Simulation summary

## fluorosilicate glass (SiOF) with 7% F (modelled as Si36F8O68), reaction Si-O + HCl → Si-Cl + H-O of one molecule with one Si-O bond, at one 1.59 Å bond picked as typical, with the attacked Si bonded to 1 F and 3 O, and the leaving O to 2 Si at an angle of 153° to the bond, with the molecule beside it, before it reacts
r2SCAN+rVV10 results
remark: the glass is a bond-switching model
QTAIM charge of the attacked Si center: 3.28 e
AIM charge on the departing oxygen atom: -1.64 e
net Bader charge on the reacting molecule's Cl: -0.34 e
Bader effective charge of the H atom that undergoes transfer: 0.34 e

## amorphous Si₄₂C₁₀O₆₄ cell representing H-free SiOC with 9 at.% C, reaction Si-O + HCl → Si-Cl + H-O of one molecule with one Si-O bond, at one 1.68 Å bond picked for a low product, with the attacked Si bonded to 3 O and 1 C, and the leaving O to 2 Si at an angle of 125° to the bond, with the molecule beside it, before it reacts
r2SCAN+rVV10 results
remark: the glass is a bond-switching model
QTAIM charge of the attacked Si center: 3.14 e
AIM charge on the departing oxygen atom: -1.62 e
net Bader charge on the reacting molecule's Cl: -0.35 e
Bader effective charge of the H atom that undergoes transfer: 0.35 e

## a-SiC:H with 42 at.% H (modeled as Si₄₀C₄₄H₆₀), reaction Si-H + HF → Si-F + H2 of one molecule with one Si-H bond, at one 1.49 Å bond picked for a low transition state, with the attacked Si bonded to H at 1.49, C at 1.86, C at 1.90 and C at 1.92 Å, and the leaving H to 1 Si, at the transition state
r2SCAN+rVV10 results
remark: the glass is a bond-switching model
QTAIM charge of the attacked Si center: 2.80 e
AIM charge on the departing hydrogen atom: -0.44 e
net Bader charge on the reacting molecule's F: -0.79 e
Bader effective charge of the H atom that undergoes transfer: 0.38 e

## hydrogenated amorphous silicon, with 10% H (modelled as H12Si108), reaction Si-H + HF → Si-F + H2 of one molecule with one Si-H bond, at one 1.49 Å bond picked for a low transition state, with the attacked Si bonded to H at 1.49, H at 1.49, Si at 2.30 and Si at 2.30 Å, and the leaving H to Si at 1.49 Å, the 1st of 2 such, before the molecule comes
r2SCAN+rVV10 results
remark: a learned potential made the glass
QTAIM charge of the attacked Si center: 1.36 e
AIM charge on the departing hydrogen atom: -0.65 e

## OSG (SiCOH) with one methyl group per Si atom (modeled as Si₂₂C₂₂O₃₃H₆₆), reaction Si-O + HBr → Si-Br + H-O of one molecule with one Si-O bond, product of attack on Si bonded to 3 O and 1 C at one representative 1.63 Å bond, displacing O bonded to 2 Si at 133° to that bond
r2SCAN+rVV10 results
remark: the glass is a bond-switching model
QTAIM charge of the attacked Si center: 3.02 e
AIM charge on the departing oxygen atom: -1.47 e
net Bader charge on the reacting molecule's Br: -0.70 e
Bader effective charge of the H atom that undergoes transfer: 0.65 e

## amorphous SiO₂ containing one OH for every six silicon atoms (simulated as Si₃₆O₇₅H₆), reaction Si-O + H2O → Si-OH + H-O of one molecule with one Si-O bond, state: before adding the molecule, site: one bond picked for low ETS, r = 1.63 Å, attacked Si coordination: 4 O, leaving O coordination: 2 Si at 138° to the bond
r2SCAN+rVV10 results
remark: the glass is a bond-switching model
QTAIM charge of the attacked Si center: 3.26 e
AIM charge on the departing oxygen atom: -1.63 e

## Si₄₄N₆₂H₂₆ supercell representing amorphous SiN:H with 20 at% H, reaction Si-H + H2O → Si-OH + H2 of one molecule with one Si-H bond, at one 1.48 Å bond picked for a low product, with the attacked Si bonded to 1 H and 3 N, and the leaving H to 1 Si, before the molecule comes
r2SCAN+rVV10 results
remark: the glass is a bond-switching model
QTAIM charge of the attacked Si center: 3.00 e
AIM charge on the departing hydrogen atom: -0.68 e

## Si₃₆N₂₂C₂₈H₅₄ model of a-SiCN:H at 39 at% H, reaction Si-C + NH3 → Si-NH2 + H-C of one molecule with one Si-C bond, at one 1.89 Å bond picked for a low product, with the attacked Si bonded to 1 H, 1 N and 2 C, and the leaving C to 1 H and 3 Si at angles of 90°, 110° and 146° to the bond, before the molecule comes
r2SCAN+rVV10 results
remark: the glass is a bond-switching model
QTAIM charge of the attacked Si center: 2.83 e
AIM charge on the departing carbon atom: -2.11 e

## hydrogenated amorphous silicon carbonitride (SiCN:H) with 21% H (modelled as Si46N32C26H28), reaction Si-N + H2O → Si-OH + H-N of one molecule with one Si-N bond, at one 1.79 Å bond picked for a low transition state and for a low product, with the attacked Si bonded to 1 H and 3 N, and the leaving N to 3 Si at angles of 89° and 120° to the bond, with the molecule beside it, before it reacts
r2SCAN+rVV10 results
remark: the glass is a bond-switching model
QTAIM charge of the attacked Si center: 2.97 e
AIM charge on the departing nitrogen atom: -2.31 e
net Bader charge on the reacting molecule's O: -1.27 e
Bader effective charge of the H atom that undergoes transfer: 0.61 e

## porous OSG (SiCOH) with CH3/Si = 2/3 (Si₂₇C₁₈O₄₅H₅₄ cell), reaction Si-O + NH3 → Si-NH2 + H-O of one molecule with one Si-O bond, at one 1.63 Å bond picked for a low product, with the attacked Si bonded to 3 O and 1 C, and the leaving O to 2 Si at an angle of 138° to the bond, in the product
r2SCAN+rVV10 results
remark: the glass is a bond-switching model
QTAIM charge of the attacked Si center: 3.12 e
AIM charge on the departing oxygen atom: -1.49 e
net Bader charge on the reacting molecule's N: -1.58 e
Bader effective charge of the H atom that undergoes transfer: 0.65 e

## amorphous SiOCN with 11% H (modelled as Si40O40N18C10H14), reaction Si-N + NH3 → Si-NH2 + H-N of one molecule with one Si-N bond, at one 1.77 Å bond picked as typical, with the attacked Si bonded to 1 O, 2 N and 1 C, and the leaving N to 3 Si at angles of 107° and 122° to the bond, at the transition state
r2SCAN+rVV10 results
remark: the glass is a bond-switching model; leaves out any barrier to the bond's final parting
QTAIM charge of the attacked Si center: 3.02 e
AIM charge on the departing nitrogen atom: -2.15 e
net Bader charge on the reacting molecule's N: -1.49 e
Bader effective charge of the H atom that undergoes transfer: 0.51 e

## Al₂SiO₅ with an amorphous structure, reaction Si-O + HF → Si-F + H-O of one molecule with one Si-O bond, at one 1.72 Å bond picked for a low transition state, with the attacked Si bonded to 5 O, and the leaving O to 1 Si and 2 Al at angles of 98° and 132° to the bond, in the product
r2SCAN+rVV10 results
remark: a learned potential made the glass; the molecule splits at another bond first
QTAIM charge of the attacked Si center: 3.25 e
AIM charge on the departing oxygen atom: -1.52 e
net Bader charge on the reacting molecule's F: -0.86 e
Bader effective charge of the H atom that undergoes transfer: 0.66 e